First-principles data

Task: estimate the B2GP-PLYP-D3(BJ)//ωB97X-D3(BJ) result for the NbO(OH)₂⁺ + OH⁻ channel in the electron-impact ion-pair dissociation of gas-phase NbO(OH)₃ (remark: not checked against measurements).
Answer: thermochemical threshold energy at 0 K 10.94 eV

Task: estimate the r2SCAN+rVV10 result for GaMe3 adsorbed on bare TiN(111), ending in Ti (coverage 1.08 per nm², reacted: split into GaCH3 (on Ti) and 2 × CH3 (on Ti), 2 Ga-C bonds opened) (remark: this method missed its lab check; the slab's magnetism is unchecked; the slab's magnetism is probably much exaggerated; other products may be lower).
Answer: reactive adsorption energy from the gas (negative if exothermic) -5.14 eV

Task: estimate the ωB97M-V/SMD//B3LYP-D4 result for the aqueous-phase reaction of H₂O₂ with the titanium silicate model cluster Ti(OH)₃–OSi(OH)₃ that breaks the Ti–O bond but preserves the O–O bond (3 further explicit waters, etchant at 1 mol/L, a path on which the metal first binds the new group) (remark: this method missed its lab check; a lower path may exist; the metal has fewer neighbors than in many solids, so may react far more easily than its film; the metal may hold too few waters; ωB97M-V's barriers on metals are below measured ones; forms with a further bridge, which can be much lower, were left out).
Answer: Gibbs energy barrier at 25 °C (largest rise from the reactants or any minimum reached first) 44.3 kJ/mol and log10 of the Eyring rate per bond in s⁻¹ (25 °C, 1 mol/L of etchant) 5.0

Task: estimate the DFT (r2SCAN) result for B on Mg's site next to B on Mg's site in MgO in Fm-3m (charge 0, C2 symmetry, local vibrational mode: the 2nd highest of 6, shared by the defect's B and B) (remark: its lab check passed, but had no case like this; the structure may be metastable in r2SCAN).
Answer: isotope shift of the harmonic wavenumber (¹⁰B in place of ¹¹B at both of the defect's B) 30.9 cm-1